Computed values

SeS2 (selenium disulfide) (space group C2, No. 5), uniaxial strain ε = +0.5% along [010] / r2SCAN+D3(BJ) (remark: doubtful: two programs disagree under rev-vdW-DF2) / lattice parameter b 4.358 angstrom
CsKP2O4 (space group C2, No. 5) / DFT (r2SCAN) (remark: doubtful: two programs disagree under PBEsol) / lattice parameter b 9.775 angstrom
Ca2Cu4Te3Se (space group Cm), at 1.5 GPa / hybrid DFT (HSE06) / lattice parameter b 4.288 angstrom / cell length c 7.425 angstrom / calculated density 5.858 g/cm^3 / mean nearest-neighbour (NN) spacing 2.637 angstrom / shortest Cu–X distance (X in the first shell) 2.486 angstrom / change in cell volume -2.596 %
GeSn3O4 (space group Amm2, No. 38) / r2SCAN+rVV10 (remark: doubtful: two programs disagree under rVV10) / lattice parameter b 7.236 angstrom
Na2CaSnSTe3 (space group Cm, No. 8), biaxially strained by +1% in the (100) plane / DFT (r2SCAN) / lattice parameter b 9.652 angstrom / cell length c 8.100 angstrom / calculated density 3.413 g/cm^3 / mean nearest-neighbour (NN) spacing 2.671 angstrom / shortest S–X distance (X in the first shell) 2.438 angstrom / maximum distance from S to its first-shell neighbors 2.749 angstrom
BiNO2F6 (space group Cmmm) / HSE06+D3 / lattice parameter b 7.329 angstrom / cell length c 5.770 angstrom / calculated density 4.157 g/cm^3 / mean nearest-neighbour (NN) spacing 1.732 angstrom / shortest Bi–X distance (X in the first shell) 1.985 angstrom / maximum distance from Bi to its first-shell neighbors 2.000 angstrom
CsTaOCl4 (space group C2, No. 5) / DFT (r2SCAN) / lattice parameter b 3.960 angstrom / cell length c 8.137 angstrom / calculated density 4.123 g/cm^3 / mean nearest-neighbour (NN) spacing 2.373 angstrom / cell angle beta (conventional cell) 110.9 ° / mean nearest-neighbour (NN) separation for chlorine 2.390 angstrom
SeF4 (selenium tetrafluoride) (space group P21, No. 4), at 0.5 gigapascals / rVV10 / lattice parameter b 5.279 angstrom / cell length c 5.553 angstrom / calculated density 3.392 g/cm^3 / mean nearest-neighbour (NN) spacing 1.813 angstrom / shortest Se–X distance (X in the first shell) 1.744 angstrom